DFT results

Compound	Symmetry	System	Theory	Remark	Result
Pb₄Ni₃La₄	R3, rhombohedral	neutral antisite Ni on the Pb sublattice (Ni_Pb) (7-fold site), 33 atoms/cell	HSE06	-	average DOS within approximately ±0.4 eV of the Fermi level 0.546 states/eV per atom
Rh₅RuY₆	Cmmm, orthorhombic	-	optB88-vdW	-	average DOS within approximately ±0.4 eV of the Fermi level 0.435 states/eV per atom
Ta5Cu4Ge4	I4/m	-	PBEsol	-	average DOS within approximately ±0.4 eV of the Fermi level 0.295 states/eV per atom; G_Hill 92.44 GPa; Young's modulus (Voigt–Reuss–Hill average) 239.9 GPa; second-order elastic constant C11 293.2 GPa; second-order elastic constant C12 158.9 GPa; second-order elastic constant C13 145.9 GPa
Pb₃La₅S	P6₃/mcm, hexagonal	neutral N interstitial (Nᵢ), 36 atoms/cell	r²SCAN	-	average DOS within approximately ±0.4 eV of the Fermi level 0.548 states/eV per atom
PtAuCu6	P4/mmm	Ni substituting for Pt, 1 in 4	HSE06	-	average DOS within approximately ±0.4 eV of the Fermi level 0.183 states/eV per atom
SnWTa₂S₈	P1, triclinic	Se replacing S (Se_S) (site 4 of 8), 1/16 substitution	HSE12s	-	average DOS within approximately ±0.4 eV of the Fermi level 0.274 states/eV per atom
NiPdCo₂	P6̄m2, hexagonal	-	OFR2	-	average DOS within approximately ±0.4 eV of the Fermi level 1.048 states/eV per atom; spin polarization P close to the Fermi level -66.06 %; largest local spin magnetic moment μ_spin 1.812 μB
Mn21Au2C6	Cm	middle pair	PBEsol	doubtful	average DOS within approximately ±0.4 eV of the Fermi level 1.064 states/eV per atom; spin polarization P close to the Fermi level 1.51 %; net spin magnetisation per cell 7.134 μB; largest local spin magnetic moment μ_spin 2.144 μB; pair interaction energy E_int (negative values indicate attraction) -0.169 eV
ScSe₅	Cmcm, orthorhombic	Bi replacing Se (Bi_Se) (3-fold site), 1/30 substitution	HSE12s	doubtful	average DOS within approximately ±0.4 eV of the Fermi level 0.105 states/eV per atom
V2GaC	P63/mmc	Ge substituting for Ga, 1 in 8	HISS	-	average DOS within approximately ±0.4 eV of the Fermi level 0.405 states/eV per atom
Ni₃B	P1, triclinic	Fe replacing Ni (Fe_Ni) (next to 3 B and 10 Ni), 1/24 substitution	HISS	-	average DOS within approximately ±0.4 eV of the Fermi level 0.221 states/eV per atom; spin polarization P close to the Fermi level 1.40 %; net spin magnetisation per cell 14.61 μB; largest local spin magnetic moment μ_spin 3.088 μB
Co₄ScLa₃Ge₂Si₂	I4mm, tetragonal	-	r²SCAN	-	average DOS within approximately ±0.4 eV of the Fermi level 0.532 states/eV per atom; G_Hill 37.75 GPa; Young's modulus (Voigt–Reuss–Hill average) 92.78 GPa; polycrystalline Poisson's ratio ν (Hill average) 0.229; longitudinal sound velocity v_l (polycrystalline) 4.107 km s⁻¹; transverse acoustic velocity v_T in polycrystalline form 2.435 km s⁻¹